DFT results

PET-OMat-S (machine-learned potential) run on ZrPtGe [F-43m] finished: G_VRH = 57.11 GPa, Young's modulus E in the Hill approximation = 151.0 GPa, second-order elastic constant C11 = 198.2 GPa, second-order elastic constant C12 = 113.3 GPa, second-order elastic constant C44 = 69.65 GPa, Poisson's ratio from the Hill-averaged bulk and shear moduli = 0.322
PET-OMat-S (machine-learned potential) run on ordered W0.5Mo0.5Ru3 [P-6m2, No. 187] finished: G_VRH = 110.1 GPa, Young's modulus E in the Hill approximation = 289.1 GPa, second-order elastic constant C11 = 392.1 GPa, second-order elastic constant C12 = 192.6 GPa, second-order elastic constant C13 = 168.9 GPa, second-order elastic constant C33 = 475.5 GPa
Stillinger-Weber (force field) run on ordered HgSe0.4Te0.6 [R3m, No. 160] finished: G_VRH = 15.73 GPa, Young's modulus E in the Hill approximation = 42.32 GPa, second-order elastic constant C11 = 68.72 GPa, second-order elastic constant C12 = 35.48 GPa, second-order elastic constant C13 = 32.76 GPa, second-order elastic constant C33 = 71.12 GPa
PET-OMAD-S (machine-learned potential) run on Zr2Rh4AlBi [R-3m, No. 166] finished: G_VRH = 33.46 GPa, Young's modulus E in the Hill approximation = 93.34 GPa, second-order elastic constant C11 = 237.4 GPa, second-order elastic constant C12 = 146.6 GPa, second-order elastic constant C13 = 108.1 GPa, second-order elastic constant C33 = 168.4 GPa